The etch step (*Si)(*SiF)SiF2 + H(g) → (*SiF)SiHF2 + *Si• (H• breaking the Si-Si back bond; once the site has reacted with 1 F2) on slab of Si(110) whose top-layer atoms are each capped with one F (1.25 nm² surface cell) was studied in r2SCAN+rVV10, where its zero-point term in the energy of reaction, referenced to the separated reactants equals 0.21 eV.

The ligand transfer F* + BI3 → I* + BFI2, which hands I to a top Al atom (originally bonded to 3 O and 3 F) on fluorinated α-Al2O3 (0001) surface with an F coverage of 15.3 nm⁻² (1.37 nm² surface cell) was studied in r2SCAN+rVV10 (remark: a surface atom is also pulled from its site; the product has a lower form), where its difference in zero-point vibrational energy between the separated products and the separated reactants equals -0.01 eV.

The reaction La-O + H2 → La-H + H-O of one molecule with one La-O bond in amorphous LaAlO3 (at one 2.79 Å bond picked for a low transition state, with the attacked La bonded to 6 O, and the leaving O to 4 La at angles of 87°, 127° and 130° to the bond) was studied in r2SCAN+rVV10 (remark: a learned potential made the glass; other bonds change too; the attacked bond doesn't fully break), where its ZPE correction to the reaction energy (from the gas-phase molecule and pristine glass) equals 0.23 eV.

Within r2SCAN+rVV10, the reaction O-H* + ZrCp(NMe2)3 → O-Zr(NMe2)3* + CpH (first ligand exchange) on α-cristobalite SiO2(101) with 4.9 single silanols per nm² (1.63 nm² cell) (remark: other bonds change too) is found to have a vibrational zero-point energy of the separated products relative to the separated reactants of -0.06 eV.